Calculated properties

## Rb3Cr2SnBr9 (No. 164)
r2SCAN+U+rVV10 results
magnetic moment: 0.53 μB/atom

## SrCa3Pt4 (P4/mmm)
r2SCAN meta-GGA results
nearest neighbours (Ca–Pt): 2.99 Å
nearest neighbours (Sr–Pt): 3.10 Å

## Ca3Ag(CO3)4 (No. 5)
HSE06 hybrid DFT results
calculated band gap: 0.00 eV

## Mn2Al3 (No. 2)
r2SCAN meta-GGA results
resistivity times mean free path along worst axis: 32.9 ×10⁻¹⁶ Ω m²